the study of a defect (r²SCAN+rVV10, against HSE06's band edges) run on Cu2Ga2Te3S [C2], Ni on Cu's site finished: defect formation energy at mid-gap under the most favorable growth conditions = 0.57 eV
the study of a defect (r²SCAN, against HSE06's band edges) run on Al₂CO [R3̄m, rhombohedral], oxygen-site phosphorus (P_O) finished: defect formation energy at mid-gap under the most favorable growth conditions = 2.14 eV, formation energy of the defect on its preferred site (Fermi level at midgap, most favourable chemical potentials) = 2.14 eV
the study of a defect (r²SCAN, against HSE06's band edges) run on CaGa2O4 [P21/c], Fe on Ga's site finished: defect formation energy at mid-gap under the most favorable growth conditions = 0.33 eV
the study of a defect (r²SCAN+rVV10, against HSE06's band edges) run on Cd₂HgS₃ [Cc, monoclinic], cadmium-site thallium (Tl_Cd) finished: defect formation energy at mid-gap under the most favorable growth conditions = -0.10 eV
the study of a defect (r²SCAN, against HSE06's band edges) run on beta-N₄Si₃ [P6₃/m, hexagonal], nitrogen-site carbon (C_N) finished: defect formation energy at mid-gap under the most favorable growth conditions = 1.53 eV
the study of a defect (r²SCAN, against HSE06's band edges) run on As₄Be₂SiSn [I4̄, tetragonal], silicon-site chromium (Cr_Si) finished: defect formation energy at mid-gap under the most favorable growth conditions = 1.12 eV, formation energy of the defect on its preferred site (Fermi level at midgap, most favourable chemical potentials) = 1.12 eV
the study of a defect (r²SCAN+rVV10, against HSE06's band edges, with one trapped carrier's self-interaction removed) run on NiAs-type MgTe [P6₃/mmc, hexagonal], magnesium-site thallium (Tl_Mg) finished: defect formation energy at mid-gap under the most favorable growth conditions = 1.03 eV
the study of a defect (r²SCAN, against HSE06's band edges) run on Al₃C₃Lu [P6₃/mmc, hexagonal], lutetium-site magnesium (Mg_Lu) finished: defect formation energy at mid-gap under the most favorable growth conditions = 0.15 eV
the study of a defect (r²SCAN, against HSE06's band edges) run on O₄SnTi [Cmmm, orthorhombic], titanium-site vanadium finished: defect formation energy at mid-gap under the most favorable growth conditions = 0.00 eV
the study of a defect (r²SCAN+rVV10, against HSE06's band edges) run on F₂OSb₄Sr₈ [I4/mmm, tetragonal], hydrogen interstitial (Hᵢ) finished: defect formation energy at mid-gap under the most favorable growth conditions = 1.04 eV
the study of a defect (r²SCAN, against HSE06's band edges) run on MgSiO3 [Pbcn], interstitial Cu finished: defect formation energy at mid-gap under the most favorable growth conditions = 3.16 eV, energy to form the interstitial from its elemental reservoir at a mid-gap Fermi level = 3.16 eV
the study of a defect (r²SCAN, against HSE06's band edges) run on zircon-type O₄PSc, zinc interstitial (Znᵢ) finished: defect formation energy at mid-gap under the most favorable growth conditions = 2.65 eV, energy to form the interstitial from its elemental reservoir at a mid-gap Fermi level = 2.65 eV
the study of a defect (r²SCAN, against HSE06's band edges) run on Ag₂CdS₄Si [I4̄2m, tetragonal], silver-site nickel (Ni_Ag) finished: defect formation energy at mid-gap under the most favorable growth conditions = 0.83 eV
the study of a defect (r²SCAN, against HSE06's band edges, with one trapped carrier's self-interaction removed) run on Al₂O₄Sn [Ama2, orthorhombic], magnesium interstitial (Mgᵢ) finished: defect formation energy at mid-gap under the most favorable growth conditions = 2.27 eV, energy to form the interstitial from its elemental reservoir at a mid-gap Fermi level = -1.17 eV
the study of a defect (r²SCAN+rVV10, against HSE06's band edges) run on BiGa₂P [I4̄2d, tetragonal], cadmium interstitial (Cdᵢ) finished: defect formation energy at mid-gap under the most favorable growth conditions = 2.19 eV, energy to form the interstitial from its elemental reservoir at a mid-gap Fermi level = 2.19 eV
the study of a defect (r²SCAN, against HSE06's band edges) run on 2H-SiC [P63mc], Ag on Si's site finished: defect formation energy at mid-gap under the most favorable growth conditions = 6.29 eV
the study of a defect (r²SCAN+rVV10, against HSE06's band edges) run on AgInMg₂Te₄ [I4̄2m, tetragonal], indium-site zinc (Zn_In) finished: defect formation energy at mid-gap under the most favorable growth conditions = 0.32 eV
the study of a defect (r²SCAN, against HSE06's band edges) run on Al₂GeMgN₄ [I4̄2m, tetragonal], selenium interstitial (Seᵢ) finished: defect formation energy at mid-gap under the most favorable growth conditions = 9.51 eV, energy to form the interstitial from its elemental reservoir at a mid-gap Fermi level = 7.44 eV
the study of a defect (r²SCAN+rVV10, against HSE06's band edges) run on As₄GeSe₇ [P3̄m1, trigonal], germanium-site iron (Fe_Ge) finished: defect formation energy at mid-gap under the most favorable growth conditions = -0.02 eV
the study of a defect (r²SCAN, against HSE06's band edges) run on wurtzite CdTe, cadmium interstitial (Cdᵢ) finished: defect formation energy at mid-gap under the most favorable growth conditions = 1.17 eV, energy to form the interstitial from its elemental reservoir at a mid-gap Fermi level = 1.17 eV
the study of a defect (r²SCAN+rVV10, against HSE06's band edges) run on Bi₂Se₅Sr₂ [P3̄m1, trigonal], hydrogen interstitial (Hᵢ) finished: defect formation energy at mid-gap under the most favorable growth conditions = 1.04 eV
the study of a defect (r²SCAN+rVV10, against HSE06's band edges) run on BiSb7Te12 [C2/m], interstitial Ni finished: defect formation energy at mid-gap under the most favorable growth conditions = 1.21 eV, energy to form the interstitial from its elemental reservoir at a mid-gap Fermi level = 0.71 eV
the study of a defect (r²SCAN, against HSE06's band edges, with one trapped carrier's self-interaction removed) run on monoclinic Ga₂O₃, gallium-site platinum (Pt_Ga) finished: defect formation energy at mid-gap under the most favorable growth conditions = 0.24 eV
the study of a defect (r²SCAN, against HSE06's band edges) run on Cu₂HgIn₂S₅ [Cm, monoclinic], mercury-site ruthenium (Ru_Hg) finished: defect formation energy at mid-gap under the most favorable growth conditions = 2.20 eV